Crystal & Symmetry & Case & Theory & Result \\
\hline
SnSeO5 & C2/c & - & r2SCAN & average volume per atom 14.4 Å3/atom \\
ordered Si$_{0.5}$Ge$_{0.1875}$Sn$_{0.3125}$ & P1 & C$_\text{Sn}$ (next to 1 Ge and 3 Si), site fraction 1/10 & PET-OMat-S (machine-learned potential) & substitutional energy 2.05 eV \\